Sr2IrPtIn4 (Amm2) / vdW-DF2 / average DOS within approximately ±0.2 eV of the Fermi level 0.519 states/eV per atom
Ge₃Pb (R-3m, #166), cell parameters taken from SnGe₃ / SOGGA / average DOS within approximately ±0.2 eV of the Fermi level 0.126 states/eV per atom
Nb3W2 (I4/mmm) / AM05 / average DOS within approximately ±0.2 eV of the Fermi level 0.829 states/eV per atom
Nb4Co3Ir (I4/mmm), -1.5% uniaxial strain along [110] / r2SCAN meta-GGA / average DOS within approximately ±0.2 eV of the Fermi level 0.939 states/eV per atom / E(ε) − E(0) 0.813 meV atom⁻¹ / longitudinal stress in uniaxial tension (+) or compression (−) -1.133 GPa